First-principles data

## LiNbS3 [R3c, rhombohedral], (11-20) surface, 6.3 Å film
LDA results
VBM depth below vacuum: 6.2 eV

## CdI2-type HfS2, 2D slab, 4 layers
HSE06 results
VBM depth below vacuum: 6.9 eV

## beta-Ga2O3 [C2/m], (100) surface, 11.9 Å film
PBEsol results
VBM depth below vacuum: 7.1 eV

## TiO2-II [Pbcn, orthorhombic], (100) surface, 9.1 Å film
PBE0 results
VBM depth below vacuum: 9.3 eV
measured: TiO2 (anatase, I41/amd): ionisation energy = 7.3 eV (valence band maximum relative to vacuum)

## rock-salt SrTe [Fm-3m, cubic], (110) surface, 14.0 Å film
PBE results
VBM depth below vacuum: 3.6 eV

## zinc-blende MgSe, (110) surface, 6.3 Å film
HSE06@PBE results
VBM depth below vacuum: 6.6 eV

## GaAlSb2 [R3m], (11-20) surface, 4.4 Å film
PBEsol results
VBM depth below vacuum: 5.0 eV

## Si2GeSn [P3m1], (11-20) surface, 6.1 Å film, hydrogen-capped
PBEsol results
VBM depth below vacuum: 5.1 eV

## Cd2ZnTe3 [Imm2], (010) surface, 13.5 Å film
optB88-vdW results
VBM depth below vacuum: 5.2 eV

## Al3PSb2 [Imm2, orthorhombic], (100) surface, 8.4 Å film
HSE06@PBE results
VBM depth below vacuum: 5.5 eV

## InGaBiI [P63mc, hexagonal], (10-10) surface, 4.4 Å film
PBE results
VBM depth below vacuum: 5.0 eV

## ZnAs [Pbca, orthorhombic], (001) surface, 11.5 Å film
PBE results
VBM depth below vacuum: 4.7 eV